Simulation summary

Calculations on electrons in CaBi2 in Cmcm with r2SCAN+SOC (remark: The undoped crystal's own electrons and holes change the coefficient by 10 μV/K or more up to 10²¹ per cm³ at 300 K, up to 10²¹ at 600 K and up to 10²¹ at 900 K, and the second set's often at heavier doping and lower temperature too. Those values hang on the overlap, and on giving electrons and holes the same relaxation time. r2SCAN can close a real gap) yield a thermopower at 900 K for a doping level of 1e+18 cm⁻³ of -36 μV K⁻¹, a thermopower at 900 K for a doping level of 1e+19 cm⁻³ of -36 μV K⁻¹, a thermopower at 900 K for a doping level of 1e+20 cm⁻³ of -36 μV K⁻¹ and a thermopower at 900 K for a doping level of 1e+21 cm⁻³ of -27 μV K⁻¹.

With r2SCAN+SOC, we obtain for electrons in AgBiF4 in P4/mmm a thermopower at 900 K for a doping level of 1e+18 cm⁻³ of -568 μV K⁻¹, a thermopower at 900 K for a doping level of 1e+19 cm⁻³ of -370 μV K⁻¹ and a thermopower at 900 K for a doping level of 1e+20 cm⁻³ of -184 μV K⁻¹.